DFT results

* CuMoTeO$_6$ [P2$_1$2$_1$2]: r2SCAN+rVV10 single-crystal elastic constant C44 20.9 GPa, single-crystal elastic constant C55 24.5 GPa, single-crystal elastic constant C66 59.0 GPa
* SrZn$_3$Ga$_2$ [C2/m]: DFT-r2SCAN position of the reflectivity dip 670 nm, minimum reflectance of the dip 58 %
* Rb$_3$PuCl$_7$ [Cm]: r2SCAN+rVV10 minimum Pu–Cl interatomic distance 2.64 Å, minimum Rb–Cl interatomic distance 3.14 Å
* CoRh$_3$ [Pm$\bar{3}$m]: DFT-HSE06 computed electronic band gap 0.0 eV